Computed values

| Formula | Space group | System | Method | Remark | Result | measured |
|---|---|---|---|---|---|---|
| lanthanum lutetium aluminum oxide (LaLuAl2O6) | P-3m1 | P = 12 GPa | r2SCAN meta-GGA | - | volume per atom 12 A^3/atom | - |
| diarsenic triselenide | - | nanosheet, uniaxial strain ε_yy = +2.4%, y in-plane and ⊥ shortest lattice vector | r2SCAN meta-GGA | - | EA 4.5 eV | - |
| calcium hafnium oxide (CaHf2O5) | Cmcm | -1.5% isotropic strain within the (001) plane | r²SCAN+rVV10 | - | calculated bandgap energy 5.3 eV | - |
| TaWC2 | P4/mmm | +2.4% biaxial strain in the (001) plane, other dimensions held | SevenNet-l3i5 (machine-learned potential) | - | energy difference ΔE with respect to the unstrained lattice 27.15 meV/atom; mean in-plane stress σ_∥ (positive = tensile) 15.37 GPa | - |
| rutile ruthenia | - | P = 3 GPa | DFT (PBE) | - | density of states within about 0.2 eV of the Fermi energy 0.579 states/eV per atom | - |
| KMn4O5F | P-4m2 | - | PBE+U | - | net magnetic moment μ 0.0 Bohr magnetons per atom | - |
| lithium platinum germanide (LiPt2Ge) | Fm-3m | - | DFT-LDA | - | density of states within about 0.2 eV of the Fermi energy 0.545 states/eV per atom; average band velocity magnitude at E_F 5.723 10⁵ m/s | - |
| magnesium zinc oxide (MgZn5O6) | R3 | - | DFT (PBE) | - | average electron effective mass 0.19 m_e | - |
| VSeTe | P-3m1 | - | DFT-LDA | doubtful | density of states within about 0.2 eV of the Fermi energy 0.592 states/eV per atom; spin polarisation near the Fermi level -11.79 % | - |
| InBaH3 | Pm-3m | on the lattice of LiBaH3 | DFT (PBE) | - | density of states within about 0.2 eV of the Fermi energy 0.408 states/eV per atom | - |
| GaBN2 | Pmm2 | with the lattice vectors of AlBN2 | vdW-DF | - | calculated bandgap energy 2.4 eV | - |
| strontium lead hafnium oxide (SrPbHf2O6) | Amm2 | - | DFT (PBEsol) | - | hole conductivity effective mass (directional harmonic mean) 0.660 m_e | - |
| ordered AlP0.5As0.5 | R3m | -1.5% isotropic strain within the (0001) plane | GFN1-xTB (tight binding) | - | volume per atom 21 A^3/atom | - |
| aluminium antimonide | F-43m | - | DFT (PBE) | - | bulk modulus K 49 GPa | bulk modulus = 58 GPa (zincblende) |
| SnSi2GeO8 | C2 | +2.4% uniaxial strain along [010] | PET-OMat-S (machine-learned potential) | - | energy difference ΔE with respect to the unstrained lattice 0.900 meV/atom; σ_uniaxial (tensile > 0) 0.767 GPa | - |
| InGaS2 | - | sheet, +2% biaxial strain in its plane | HSEsol | doubtful | EA 4.5 eV | - |
| molybdenum ruthenium palladium silicide (Mo3RuPd2Si3) | P3m1 | - | PET-OMat-S (machine-learned potential) | - | lowest zone-center optical phonon frequency (negative if imaginary) 47.96 cm-1 | - |
| manganese tin nitride (Mn3SnN) | R-3m | +1.6% isotropic strain within the (0001) plane | optB88-vdW | - | net magnetic moment μ 0.0 Bohr magnetons per atom | unstrained Mn3SnN (perovskite, Pm-3m): saturation moment per atom = 0.396 μB (ferromagnetic, per Mn atom) |
| lithium copper sulfide (LiCuS2) | Pnnm | -1.5% isotropic strain within the (010) plane | PET-OMAD-S+D3(BJ) (machine-learned potential) | - | energy difference ΔE with respect to the unstrained lattice 2.561 meV/atom; mean in-plane stress σ_∥ (positive = tensile) -1.857 GPa | - |
| hafnium zirconium titanium nitride (HfZr2TiN4) | Pmm2 | under uniaxial strain of +2% in the [100] direction | PET-OMat-S (machine-learned potential) | - | energy difference ΔE with respect to the unstrained lattice 5.444 meV/atom; σ_uniaxial (tensile > 0) 7.486 GPa | - |
| calcium cadmium zinc sulfide (CaCdZnS3) | P3m1 | -1% isotropic strain within the (0001) plane | vdW-DF-C09 | - | energy difference ΔE with respect to the unstrained lattice 1.202 meV/atom; mean in-plane stress σ_∥ (positive = tensile) -0.779 GPa | - |
| fcc scandium(II) hydride | - | - | r2SCAN meta-GGA | without LO-TO splitting | top zone-centre optical mode 1226 cm-1 | - |
| nickel niobium sulfide (NiNbS4) | P-6m2 | - | PBE+D3(BJ) | - | lattice constant a 3.368 Å; c-axis lattice parameter 10.76 Å; ρ 4.398 g/cc; average nearest-neighbour interatomic distance 2.349 Å; shortest Ni nearest-neighbour distance 2.236 Å; longest center-to-vertex distance in the Ni coordination polyhedron 2.236 Å | - |
| lead ruthenium oxide (PbRuO3) | Pm-3m | P = 10 GPa | r2SCAN meta-GGA | - | net magnetic moment μ 0.4 Bohr magnetons per atom | - |
| zirconium silicon sulfide | P4/nmm | - | AM05 | - | lowest zone-center optical phonon frequency (negative if imaginary) 134.7 cm-1 | - |
| Sn2GeS6 | - | nanosheet | DFT (PBE) | - | calculated bandgap energy 1.3 eV | - |
| MnFeNi6 | P4/mmm | +0.5% biaxial strain in the (001) plane | PET-OMat-S (machine-learned potential) | - | energy difference ΔE with respect to the unstrained lattice 0.383 meV/atom; mean in-plane stress σ_∥ (positive = tensile) 1.090 GPa | - |
| Ag2Cu2Al intermetallic | R3m | under uniaxial strain of +2.4% in the [0001] direction | DFT (PBE) | - | volume per atom 15 A^3/atom | - |
| Ga2AlSbAs2 | Pm | - | r²SCAN+rVV10 | - | hole conductivity effective mass (directional harmonic mean) 0.142 m_e | - |
| ScSbGa4Al2N8 | I-4m2 | - | DFT (PBE) | - | volume per atom 13 A^3/atom | - |
| Ni3Sb2PCl | C2 | under uniaxial strain of -2% in the [001] direction | DFT (PBEsol) | - | volume per atom 16 A^3/atom | - |
| WMoSeSTe2 | P3m1 | - | HSE06@PBE | - | calculated smallest direct gap 1.262 eV | - |